First-principles data

cyclo[CH(O)CH₂CH₂CHCHCH](ads) + O(ads) → cyclo[CH(O)CH₂CHCHCHCH](ads) + OH(ads) on Rh(111)
functional: r2SCAN+rVV10//rev-vdW-DF2
remark: not checked against measurements; the slab's lower magnetic state isn't used
ΔrE for separately adsorbed species: 0.03 eV

O(2×2)/Ru(0001) surface with hcp-site O at 1/4 ML coverage, surface Ru atom (bonded to 9 Ru, and to O of the adsorbate; 1.2 Å below the adsorbate-free surface's top heavy atom) beside intact adsorbed EtCOOH, coverage 0.99 per nm²
functional: r2SCAN ΔSCF on r2SCAN+rVV10 geometries
remark: its lab check passed, but had no case like this
Ru 3d5/2 binding energy (referenced to the Fermi level, calibrated to one measured line): 279.75 eV
Ru 3d5/2 binding energy shift relative to the substrate peak: -0.24 eV
initial-state Ru 3d5/2 chemical shift referenced to the substrate signal: -0.20 eV
final-state contribution to the Ru 3d5/2 core-level shift relative to the substrate peak: -0.04 eV

interstitial O near the interface of SiO2 on Si(001) under 1.5% biaxial compression, 0.1 Å into the Si from interface 1, bonded to 2 Si at charge 0, bonded to 2 Si at charge -2
functional: TASK
remark: one site in one model; one charge is only metastable; the same calculation in HSE06 missed its lab check
Et − Ev (0/-2), Si: 2.17 eV

hydroxyl-covered monoclinic HfO₂(-111) with OH densities of 2.3 nm⁻² (terminal) and 2.3 nm⁻² (bridging), adsorbed product of the step O-H* + Hf(MeCp)2Me(OMe) → O-Hf(MeCp)Me(OMe)* + MeCpH, coverage 0.76 per nm²
functional: r2SCAN on r2SCAN+rVV10 geometries
remark: the product may have lower forms
ΔVL on adsorption with respect to the adsorbate-free substrate: -0.46 eV